rev-vdW-DF2 on r²SCAN+rVV10 geometries predicts that one cesium atom on an unsupported 1H-WS2 monolayer with two neighbouring sulfur vacancies on the upper side (remark: not checked against measurements) has a crossing barrier from the upper face to the lower face, with the landed adatom as initial state of 13.02 eV and an out-of-plane diffusion barrier across the sheet from the bottom side, from the landing site of 12.69 eV. r²SCAN+rVV10 gives one Cl atom on free-standing graphene with a six-atom hole (one ring) (remark: r2SCAN+rVV10 missed the one such barrier measured; a lower site may be missing; the atom falls into the opening, which then holds it; a hop in from further out wasn't calculated; leaving the opening costs more) an activation energy for crossing the sheet from the site where it lands of 0.00 eV. rev-vdW-DF2 on r²SCAN+rVV10 geometries gives individual Cs atom on a free-standing 1H-WSe2 membrane with a defect cut from its upper face by removing one W and three Se atoms bonded to it (remark: not checked against measurements; the saddle is unconfirmed) a crossing barrier from the upper face to the lower face, with the landed adatom as initial state of 3.99 eV and an out-of-plane diffusion barrier across the sheet from the bottom side, from the landing site of 3.97 eV. rev-vdW-DF2 on r²SCAN+rVV10 geometries predicts that lone Cd atom on a substrate-free pristine GaSe single layer (remark: not checked against measurements) has a permeation barrier across the sheet, referenced to the landing site of 2.30 eV.